formula; space group; functional; remark; configurational energy relative to the ordered P4/mmm structure containing 67% unlike pairs [meV per atom]
MnFeGe₂; Cmmm, No. 65; r2SCAN; doubtful: it includes the strain energy of another functional's geometry; -1.837